hexagonal MgLi (space group #187) / DFT (r2SCAN) / resistivity times mean free path, ρλ (along c): 12.86 10⁻¹⁶ Ω m²
tetragonal InLaCa2N (space group #123) / DFT (r2SCAN) / resistivity times mean free path, ρλ (along c): 15.13 10⁻¹⁶ Ω m²
tetragonal PtB (platinum monoboride) (space group #129) / DFT (r2SCAN) / resistivity times mean free path, ρλ (along c): 13.18 10⁻¹⁶ Ω m²
tetragonal ZnLi3 (space group #123) / DFT (PBEsol) / resistivity times mean free path, ρλ (along c): 10.99 10⁻¹⁶ Ω m²
tetragonal CuPd2Mg3 (space group #123) / DFT (PBEsol) / resistivity times mean free path, ρλ (along c): 10.32 10⁻¹⁶ Ω m² / Poisson's ratio (Hill average): 0.338 / longitudinal speed of sound in a polycrystal: 4.703 km/s / transverse speed of sound in a polycrystal: 2.325 km/s / elastic Debye temperature: 312.6 K
hexagonal Sc2S (space group #194), at the lattice parameters of Sc2Se / DFT (PBEsol) / resistivity times mean free path, ρλ (along c): 9.521 10⁻¹⁶ Ω m²
tetragonal SnNiPd (space group #129) / DFT (r2SCAN) / resistivity times mean free path, ρλ (along c): 30.27 10⁻¹⁶ Ω m²
trigonal MoW5 (space group #164), at the lattice parameters of Ta5Mo / DFT (r2SCAN) / resistivity times mean free path, ρλ (along c): 9.666 10⁻¹⁶ Ω m²
Zr2Cd (space group P63/mmc), on the lattice of Zr2In / DFT (r2SCAN) / resistivity times mean free path, ρλ (along c): 7.946 10⁻¹⁶ Ω m²
tetragonal Zr2Sc (space group #139) / DFT (r2SCAN) / resistivity times mean free path, ρλ (along c): 12.01 10⁻¹⁶ Ω m²
tetragonal GaLa3 (space group #139) / DFT (r2SCAN) / resistivity times mean free path, ρλ (along c): 11.06 10⁻¹⁶ Ω m²
YCu2Ge2 (space group I4/mmm) / DFT (PBEsol) / resistivity times mean free path, ρλ (along c): 14.81 10⁻¹⁶ Ω m²